Hf3NbO (hafnium niobium oxide) (space group No. 221), (211)-oriented surface; r²SCAN+rVV10; E_surf: 2.39 J m-2
YPtAl (space group Pnma), (210) surface; r2SCAN; WF: 3.62 eV
BaNb15N20 (barium niobium nitride) (space group No. 8); r2SCAN; mass density: 6.92 g/cm3; ΔE vs. competing phases: 180 meV per atom; E_coh per atom: 6.47 eV per atom; D(EF): 0.18 per eV per atom
CsY3Cu2Te6 (cesium yttrium copper telluride) (space group No. 12); HSE06; calculated band gap: 0.96 eV
AgGaGeSe4 (space group I-4), (114) surface; r²SCAN+rVV10; E_surf: 0.64 J m-2
Y2HfO5 (yttrium hafnium oxide) (space group No. 63); a fit to the RPA's screening (on r²SCAN's bands); inverse screening radius: 1.36 Å⁻¹
Mn3ClF5 (space group No. 65); r²SCAN+U; calculated minimum direct band gap: 3.54 eV
TbTi4N6 (terbium titanium nitride) (space group No. 12); r2SCAN; mean surface energy of the equilibrium morphology: 1.20 J m-2; percentage of total facet area from the dominant form in the equilibrium morphology: 63 %; Wulff shape flatness: 1.062; elongation of the equilibrium crystal habit: 1.02; sphericity of the Wulff shape: 0.84; ΔEf (5 nm particle): -1.633 eV per atom
Co2Al intermetallic (space group No. 164), (10-10)-oriented surface; r2SCAN; WF: 4.40 eV
NaCaSiO3(OH) (space group No. 4); r2SCAN; bulk modulus K: 88 GPa
beta-Zn2P2O7 (space group No. 12); r2SCAN; mass density: 4.28 g/cm3; E_coh per atom: 4.87 eV per atom [observed: Zn2P2O7 (α, C2/c): density = 4.1 g/cm³ (directly measured density)]
Ti4Co3Ni9 intermetallic (space group No. 187); r2SCAN; mass density: 8.14 g/cm3; ΔE vs. competing phases: 23 meV per atom; E_coh per atom: 5.05 eV per atom; D(EF): 0.33 per eV per atom
CuAsTe (space group Pnma), neutral Cu vacancy; r2SCAN; change in net magnetic moment per vacancy: 0.00 μB
InTa3O9 (indium tantalum oxide) (space group No. 11); r2SCAN; V/N: 12.1 Å^3/atom
YNiAl intermetallic (space group No. 189); the RPA on formation and cohesion (on r²SCAN's orbitals); RPA-calculated E_form: -0.62 eV per atom; cohesive energy in the random-phase approximation: 4.54 eV per atom
KAg2TaSe4 (potassium silver tantalum selenide) (space group No. 40); r2SCAN; r2SCAN high-frequency relative permittivity: 5.00